Simulation summary

Pt3Sn in P63/mmc, no. 194, (10-10) face, 9.8-Å-thick slab | LDA (remark: doubtful: it includes the strain energy of another functional's geometry) | specific surface energy: 1.47 J m-2
PdAuIn in R-3m, (11-20) surface, 4.4 Å film | MS-B86bl | density of states N(E) averaged over approximately EF ± 0.2 eV: 0.552 states/eV per atom